Computed values

[rev-vdW-DF2] orthorhombic W2B3 [#44], (100) face, film thickness 12.1 Å: density of states within about 0.2 eV of the Fermi energy = 0.257 states/eV per atom
[DFT-r2SCAN] rhombohedral ZrTi2Ni9 [#166], (0001) face, film thickness 12.5 Å: density of states within about 0.2 eV of the Fermi energy = 0.617 states/eV per atom
[MVS] rhombohedral CaTaN2 [#166], (11-20) face, film thickness 9.4 Å: density of states within about 0.2 eV of the Fermi energy = 0.222 states/eV per atom
[DFT-r2SCAN] tetragonal Ca3MgIn4 [#123], (110) face, film thickness 7.9 Å (remark: doubtful: the cell's symmetry or starting geometry may have kept it from a lower structure): density of states within about 0.2 eV of the Fermi energy = 0.581 states/eV per atom